Computed values

Task: estimate the DFT (PBEsol) result for the (11$\bar{2}$0) NiAs-type CrTe surface (thickness t = 8.1 Å).
Answer: WF 4.30 eV

Q: What does PBE+rVV10L give for the (001) fcc Ir surface (space group Fm$\bar{3}$m) (thickness t = 17.3 Å)?
A: The WF is 5.65 eV.
Experimentally, it has a work function of 5.67 eV (fcc, single crystal, (001) face).

Q: What does r2SCAN meta-GGA give for the (001) rock-salt NbC surface (thickness t = 13.4 Å)?
A: The WF is 3.69 eV.
In the lab, NbC (Fm-3m) shows a work function of 3.8 eV.

Task: estimate the DFT-LDA result for the (110) LiPd$_{2}$Sn surface (space group Fm$\bar{3}$m) (thickness t = 4.4 Å).
Answer: WF 4.32 eV

Q: What does DFT-LDA give for the (110) surface of CuPt (space group P4/mmm) (5.9 Å film)?
A: The WF is 5.64 eV.

Q: What does r2SCAN meta-GGA give for a (100) film of AuAl (approx. thickness 13 Å, Sn instead of the outermost Al)?
A: The WF is 4.45 eV.

Task: estimate the DFT (PBE) result for the (101) AlIn surface (space group P4/mmm) (thickness t = 5.1 Å).
Answer: WF 4.13 eV

Task: estimate the RPBE result for the (001) surface of B20 CoSi (space group P213) (6.7 Å film).
Answer: WF 4.43 eV
Measurements on CoSi (P213) find a work function of 4.87 eV (polycrystal).

Task: estimate the r2SCAN meta-GGA result for a (11-20) film of MoB$_{2}$ (ca. 11 Å thick).
Answer: WF 5.26 eV

Task: estimate the DFT (PBE) result for Cl substituting for Se in a sheet of TaSe2 (7.14% Cl).
Answer: WF 5.33 eV

Q: What does vdW-DF2 give for the (001) TiGeSi surface (space group C2/c) (thickness t = 4.3 Å)?
A: The WF is 3.81 eV.

Q: What does HSE06 hybrid DFT give for the (110) cubic BAs surface (thickness t = 5.1 Å)?
A: The WF is 5.90 eV.

Q: What does r2SCAN meta-GGA give for the (001) Ti$_{2}$MoSi$_{6}$ surface (space group C222) (thickness t = 6.5 Å)?
A: The WF is 3.63 eV.

Q: What does DFT-LDA give for a sheet of ScGe$_{2}$SbSe$_{5}$ (space group P3m1) (2-layer) (remark: doubtful)?
A: The WF is 4.33 eV.

Task: estimate the DFT (PBEsol) result for the (100) In$_{3}$Ga$_{2}$Sb$_{5}$ surface (space group C2) (thickness t = 5.0 Å).
Answer: WF 4.08 eV

Q: What does DFT (PBE) give for the (100) Ti$_{2}$CoNiSi$_{2}$ surface (space group Pmn2$_{1}$) (thickness t = 7.3 Å)?
A: The WF is 4.45 eV.

Q: What does DFT (PBE) give for a (110) film of Al$_{2}$Cu (approx. thickness 12 Å, Sn instead of the outermost Al)?
A: The WF is 4.22 eV.

Task: estimate the optB88-vdW result for a sheet of TaWSe$_{4}$ (space group C2/m) (2-layer).
Answer: WF 5.50 eV

Task: estimate the DFT (PBEsol) result for a neutral Al vacancy ($\mathrm{V_{Al}}$) in a sheet of AlSb (calculated in a cell of 36 atoms) (remark: doubtful).
Answer: WF 4.11 eV

Q: What does DFT (PBE) give for the (10-10) surface of Hf2S (space group P63/mmc) (8.8 Å film)?
A: The WF is 3.91 eV.

Task: estimate the r2SCAN meta-GGA result for the (110) MnFe surface (space group Pm$\bar{3}$m) (thickness t = 3.9 Å) (remark: doubtful).
Answer: WF 4.40 eV

Task: estimate the DFT (PBE) result for the (001) cubic CoGe surface (thickness t = 4.6 Å).
Answer: WF 4.27 eV

Q: What does revPBE+D3(BJ) give for the (010) surface of Mg2HgZnO4 (space group Amm2) (8.0 Å film) (remark: doubtful: the cells may differ in a second way, such as a distortion that only some of them made, so their differences needn't come from the stated change)?
A: The WF is 5.11 eV.

Q: What does SCAN give for the (010) OsSbSe surface (space group P2$_{1}$/c) (thickness t = 9.5 Å)?
A: The WF is 4.74 eV.

Task: estimate the DFT (PBEsol) result for the (10$\bar{1}$0) HfN surface (space group P6$_{3}$/mmc) (thickness t = 8.1 Å).
Answer: WF 3.82 eV
As measured, HfN (Fm-3m) has a work function of 3.7 eV.

Q: What does DFT (PBEsol) give for the (010) MgZnO$_{2}$ surface (space group Cmmm) (thickness t = 7.9 Å)?
A: The WF is 4.70 eV.

Q: What does DFT (PBEsol) give for the (001) epsilon-FeSi surface (thickness t = 6.6 Å)?
A: The WF is 4.58 eV.

Q: What does DFT (PBEsol) give for the (10-10) surface of Ta5NbN6 (space group P-62m) (13.5 Å film)?
A: The WF is 4.67 eV.

Task: estimate the r2SCAN meta-GGA result for the (11$\bar{2}$0) Ni$_{2}$AsBi surface (space group P$\bar{6}$m2) (thickness t = 7.6 Å).
Answer: WF 4.63 eV

Task: estimate the DFT (PBE) result for the (100) MgZn surface (space group Pmmn) (thickness t = 9.3 Å).
Answer: WF 3.49 eV

Task: estimate the DFT (PBEsol) result for the (10$\bar{1}$0) TiTaC$_{2}$ surface (space group R$\bar{3}$m) (thickness t = 5.4 Å).
Answer: WF 4.25 eV

Task: estimate the DFT (PBEsol) result for the (11-20) surface of PtSeTe (space group P3m1) (7.8 Å film).
Answer: WF 5.05 eV